With ωB97X-D3(BJ), we obtain for gaseous GeH2(NH2)2 (name: diaminogermane) a zero-point energy of 1.852 eV. Calculations on gaseous InMe(OSiH3)⁺ (singlet, cation of: methyl(siloxo)indium) with ωB97X-D3(BJ) yield a zero-point energy of 1.799 eV. With ωB97X-D3(BJ), we obtain for gaseous Rh(acac)(C2H4)2⁺ (doublet, cation of: (acetylacetonato)bis(ethylene)rhodium) a zero-point energy of 6.112 eV. With ωB97X-D3(BJ), we obtain for gaseous Ru(cod)⁺ (doublet, cation of: (1,5-cyclooctadiene)ruthenium) a zero-point energy of 5.026 eV. With ωB97X-D3(BJ), we obtain for gaseous AlH2(NHMe)⁺ (doublet, cation of: dihydrido(methylamido)aluminium) a zero-point energy of 1.799 eV. With ωB97X-D3(BJ), we obtain for gaseous Rh(MeCp)(CO) (name: carbonyl(methylcyclopentadienyl)rhodium) (remark: a ground state's spin is unsure) a zero-point energy of 3.259 eV. Calculations on gaseous Zn(CH2Ph)Cl⁻ (doublet, anion of: (benzyl)chlorozinc) with ωB97X-D3(BJ) yield a zero-point energy of 3.217 eV. Calculations on gaseous SiHMe2Cl (name: chlorodimethylsilane) with ωB97X-D3(BJ) yield a zero-point energy of 2.303 eV. With ωB97X-D3(BJ), we obtain for gaseous SiH3(NMe2) (name: (dimethylamino)silane) a zero-point energy of 2.941 eV. With ωB97X-D3(BJ), we obtain for gaseous PF5⁻ (doublet, anion of: phosphorus pentafluoride) a zero-point energy of 0.374 eV, a lowest harmonic wavenumber of 218 cm-1 and a highest harmonic wavenumber of 815 cm-1. Calculations on gaseous RuH(CO)4⁺ (singlet, cation of: tetracarbonylhydridoruthenium) with ωB97X-D3(BJ) yield a zero-point energy of 1.166 eV. With ωB97X-D3(BJ), we obtain for gaseous (COF)2⁺ (doublet, cation of: oxalyl fluoride) a zero-point energy of 0.600 eV, a lowest harmonic wavenumber of 33 cm-1 and a highest harmonic wavenumber of 1970 cm-1. Calculations on gaseous TiCl(NH2)⁻ (doublet, anion of: amidochlorotitanium) with ωB97X-D3(BJ) yield a zero-point energy of 0.646 eV, a lowest harmonic wavenumber of 70 cm-1 and a highest harmonic wavenumber of 3658 cm-1. Calculations on gaseous Fe(C2H4)(CO)3⁻ (doublet, anion of: tricarbonyl(ethylene)iron) with ωB97X-D3(BJ) yield a zero-point energy of 2.112 eV. With ωB97X-D3(BJ), we obtain for gaseous Mg(SiH3)2⁻ (doublet, anion of: bis(silyl)magnesium) a zero-point energy of 1.250 eV. With ωB97X-D3(BJ), we obtain for gaseous HfCl3(NSi2H6) (name: trichloro(disilylamido)hafnium) a zero-point energy of 1.673 eV.